Computed values

MACE-MPA-0 (machine-learned potential) predicts that BSi2As in I-42d (+1% biaxial strain in the (100) plane) (remark: without LO-TO splitting) has a highest zone-center phonon of 415 cm-1.
HSE12 predicts that 4H-carborundum in No. 186 has a calculated band gap of 3.48 eV. In experiments on it, the band gap is 3.25 eV (4H, indirect).
DFT-PBEsol predicts that strontium thioaluminate in No. 97 has a shear modulus (Hill average) of 24.99 GPa, a Young's modulus (Hill average) of 62.04 GPa, an elastic constant C11 of 61.65 GPa, an elastic constant C12 of 22.24 GPa and an elastic constant C13 of 20.13 GPa.
PBEsol+D3(BJ)-ATM gives zinc hexafluorostannate in No. 225 a static dielectric constant of 6.1.